PET-OMat-S (machine-learned potential) predicts that CoPd2Ni5 (space group Immm) has an enthalpy of formation of 0.1 eV/atom.
SevenNet-0 (machine-learned potential) predicts that ScTi2Co3 (space group P4/mmm) has an enthalpy of formation of -0.5 eV/atom.
DFT (r2SCAN) gives BaSrPt2Al3 (space group Cm) an enthalpy of formation of -0.9 eV/atom.
hybrid DFT (HSE06) predicts that PdAu2Sn2Sb2 (space group C2/m) (remark: doubtful: it includes the strain energy of another functional's geometry) has an enthalpy of formation of -0.2 eV/atom.
TPSS predicts that ordered Rb1.5KLi0.5Bi (space group R-3m) has an enthalpy of formation of -0.4 eV/atom.
PET-OMat-S+D3(BJ) (machine-learned potential) predicts that Hf2PtSe4TeS (space group Cm) has an enthalpy of formation of -1.0 eV/atom.
DFT (r2SCAN) predicts that Ca5ZnIn4 (space group P4/mmm) has an enthalpy of formation of -0.5 eV/atom.
LAK predicts that Zr3Hf2TiGe2P (space group Amm2) (remark: doubtful: it includes the strain energy of another functional's geometry) has an enthalpy of formation of -0.9 eV/atom.
DFT (PBEsol) gives Al4CS4 (space group Cmc21) an enthalpy of formation of -0.8 eV/atom.
SCAN+rVV10 predicts that Ta4NbSe4 (space group I4/m) (remark: doubtful: it includes the strain energy of another functional's geometry) has an enthalpy of formation of -0.5 eV/atom.
In the lab, PtO2 (phase not stated) shows a formation enthalpy of -134 kJ/mol (298 K). DFT (PBEsol) gives β-PtO2 (space group Pnnm) an enthalpy of formation of -0.6 eV/atom.
r2SCAN+D3(BJ) gives a 2D sheet of Pt3TeS2Se3 (space group Cm) (1-layer slab) an enthalpy of formation of -0.3 eV/atom.